Simulation summary

Q: What does r2SCAN+SOC give for triclinic Al6GaP3As4 (P-1, triclinic)?
A: The density of states within about 0.4 eV of the Fermi level is 0.328 states/eV per atom.

Task: estimate the HSE06 result for tetragonal ZnInGa intermetallic (P4/nmm, tetragonal).
Answer: density of states within about 0.4 eV of the Fermi level 0.351 states/eV per atom

Task: estimate the HSE06 result for the neutral Ga vacancy in monoclinic Ba3Zn4Ga2 intermetallic (C2/m, monoclinic) (27-atom simulation cell).
Answer: density of states within about 0.4 eV of the Fermi level 0.691 states/eV per atom

Q: What does r²SCAN give for Zr replacing Y in tetragonal YVGe (yttrium vanadium germanide) (P4/nmm, tetragonal) (1 of 8 replaced)?
A: The density of states within about 0.4 eV of the Fermi level is 0.552 states/eV per atom, the spin polarisation near the Fermi level is 2.66 %, the net spin moment of the cell is 5.169 μB and the largest spin moment on one atom is 0.391 μB.